- InTi4MgN2 (P-6m2), (11-20) slab, film thickness 4.6 Å: r²SCAN+D3(BJ)-ATM electronic density of states near the Fermi level (within about 0.2 eV) 0.686 states/eV per atom
- Na5H4F (C2/m), (100) slab, film thickness 9.7 Å: hybrid DFT (HSE06) calculated minimum direct energy gap 3.382 eV